Simulation summary

Within r²SCAN+SOC, Ta3Mo5 [Im-3m] is found to have a DOS near EF (about ±0.2 eV) of 0.481 states/eV per atom.
Within optB88-vdW, monoclinic Al3As2BN2 [Cm] is found to have a DOS near EF (about ±0.2 eV) of 0.037 states/eV per atom.
orthorhombic Lu3MgO [Pmmm] was studied in rVV10, where its DOS near EF (about ±0.2 eV) equals 0.761 states/eV per atom.
Within N12, monoclinic AgAl [Pm] is found to have a DOS near EF (about ±0.2 eV) of 0.288 states/eV per atom.
cubic Cr2V [Fd-3m] (on the lattice of NbCr2) was studied in r2SCAN, where its DOS near EF (about ±0.2 eV) equals 1.210 states/eV per atom, its spin polarisation of the electronic states near the Fermi level equals 32.00 % and its maximum atom-resolved spin moment equals 0.395 μ_B.
orthorhombic Ag2Sn [Cmcm] was studied in HSE06, where its DOS near EF (about ±0.2 eV) equals 0.227 states/eV per atom.
orthorhombic AuLaSiZn2 [Imm2] was studied in optB88-vdW, where its DOS near EF (about ±0.2 eV) equals 0.357 states/eV per atom.
Within LAK, hexagonal Ga6ScZr2 [P6/mmm] is found to have a DOS near EF (about ±0.2 eV) of 0.330 states/eV per atom.
Within LAK, rhombohedral Hf2RhTa3 [R-3m] is found to have a DOS near EF (about ±0.2 eV) of 0.334 states/eV per atom.
orthorhombic ordered RhCd0.5Mg1.5 [Cmmm] was studied in r²SCAN+D3(BJ), where its DOS near EF (about ±0.2 eV) equals 0.399 states/eV per atom.
Within PBEsol, rhombohedral B5NP3Sb [R3m] is found to have a DOS near EF (about ±0.2 eV) of 0.089 states/eV per atom.
cubic Fe2GaMn [Fm-3m] was studied in PBEsol+SOC (remark: not the ground state), where its DOS near EF (about ±0.2 eV) equals 0.428 states/eV per atom, its maximum atom-resolved spin moment equals 2.339 μ_B and its maximum on-site orbital magnetic moment (absolute value) equals 0.009 μ_B.